Computed values

formula	symmetry	case	theory	remark	result
Hf2Fe3Co3B4	P6/mmm, #191	no spin	r2SCAN meta-GGA	-	volume 10 Å³ per atom
MoZnB	Cmcm	-	r2SCAN meta-GGA	-	density 8.19 g/cm³; cohesive energy 4.68 eV/atom; states at Fermi level 0.36 per eV per atom
NiMnCrO4	Imma	-	r²SCAN+U	the magnetic order is undecided	net magnetic moment 0.3 μB per atom
Os2VGa	Fm-3m, #225	-	r2SCAN meta-GGA	-	formation energy -0.3 eV per atom